DFT results

r²SCAN predicts that CrZnSn2O6 (R3) (remark: without LO-TO splitting) has a top zone-centre optical mode of 544 1/cm.
r2SCAN+SOC gives CoPt3 (Pm-3m) (+3% biaxial strain in the (001) plane) (remark: doubtful: the run may have ended in a false, metastable or unconverged electronic or spin state) a mean density of states in a window of roughly ±0.2 eV centred on E_F of 1.175 states/eV per atom, a maximum atom-resolved spin moment of 2.279 μ_B and a maximum on-site orbital magnetic moment (absolute value) of 0.088 μ_B. Experiment gives unstrained CoPt3 (L1_2 ordered, Pm-3m) an ordered moment of 1.64 μB (for Co, bulk, chemically ordered, polarized neutron scattering).